| Compound | Symmetry | Functional | Formation energy referenced to the P-42m phases of LiIn₅S₄Se₄ and LiAl₅S₄Se₄ [meV atom⁻¹] |
|---|---|---|---|
| LiAl4InS4Se4 | P-42m | HSE06 | -8.280 |